Computed values

PET-OMat-S (machine-learned potential) gives Fe2WMoO8 [P2] (remark: without LO-TO splitting) a maximum zone-center phonon frequency (no LO-TO splitting) of 838 cm^-1.

SevenNet-l3i5 (machine-learned potential) gives HfNbCrN3 [No. 156] (remark: without LO-TO splitting) a maximum zone-center phonon frequency (no LO-TO splitting) of 589 cm^-1.

r2SCAN+rVV10 gives a sheet of ordered W0.5Mo0.5S2 (uniaxial strain of +3.2% parallel to the shortest primitive vector) (remark: without LO-TO splitting) a maximum zone-center phonon frequency (no LO-TO splitting) of 455 cm^-1.

MACE-MPA-0 (machine-learned potential) predicts that Pd2HgMgO4 [C2/m] (remark: without LO-TO splitting) has a maximum zone-center phonon frequency (no LO-TO splitting) of 554 cm^-1.

DFT-PBE gives wurtzite SnC (remark: without LO-TO splitting) a maximum zone-center phonon frequency (no LO-TO splitting) of 615 cm^-1.

PW91 predicts that Pb3Se2Te [No. 164] (+1.5% (0001) biaxial strain) (remark: without LO-TO splitting) has a maximum zone-center phonon frequency (no LO-TO splitting) of 134 cm^-1.

PBEsol+D3 predicts that CdZnF4 [Cmmm] (at 3 GPa) (remark: without LO-TO splitting) has a maximum zone-center phonon frequency (no LO-TO splitting) of 525 cm^-1.

DFT-PBEsol predicts that LuSc2F9 [No. 65] (remark: without LO-TO splitting) has a maximum zone-center phonon frequency (no LO-TO splitting) of 622 cm^-1.